DFT results

| Crystal | Symmetry | Theory | ΔH_f [eV per atom] |
|---|---|---|---|
| PdLaSi | P6̄m2, hexagonal | r²SCAN | -0.97 |